{"compound": "scandium oxysulfide", "space_group": "#194", "method": "derived from G0W0 from HSE06", "Eg(G0W0) − Eg(HSE06) [eV]": 0.94}
{"compound": "LiRb₂S₄V", "space_group": "#70", "method": "derived from G0W0 from HSE06", "Eg(G0W0) − Eg(HSE06) [eV]": 0.89}
{"compound": "InS₃Sb", "space_group": "#11", "method": "derived from G0W0 from HSE06", "Eg(G0W0) − Eg(HSE06) [eV]": 0.15}
{"compound": "BaO₉SeW₂", "space_group": "#4", "method": "derived from G0W0 from HSE06", "Eg(G0W0) − Eg(HSE06) [eV]": 1.04}
{"compound": "barium trimolybdate", "space_group": "#14", "method": "derived from G0W0 from HSE06", "Eg(G0W0) − Eg(HSE06) [eV]": 0.83}